First-principles data

compound	symmetry	theory	remark	result
ordered W₀.₅Mo₀.₅N	P6̄m2, hexagonal	r2SCAN+D3(BJ)	-	electronic density of states near the Fermi level (within about 0.2 eV) 0.508 states/eV per atom; average band velocity magnitude at EF 6.444 10⁵ m/s
Cl₄F₂K₂Se	I4/mmm, tetragonal	DFT-PBEsol	doubtful	orientationally averaged effective hole mass (harmonic average) 1.572 m₀
manganese germanium nitride	P6₃/mmc, hexagonal	SevenNet-l3i5 (machine-learned potential)	-	volume 11 Å3/atom
BiZr₅	Cmmm, orthorhombic	DFT-PBEsol	-	electronic density of states near the Fermi level (within about 0.2 eV) 1.122 states/eV per atom; GH 25.06 GPa; VRH-averaged elastic modulus E 69.32 GPa; Poisson's ratio from the Hill-averaged bulk and shear moduli 0.383; longitudinal wave speed cL in a polycrystal 4.013 km s⁻¹; polycrystalline shear wave velocity 1.746 km s⁻¹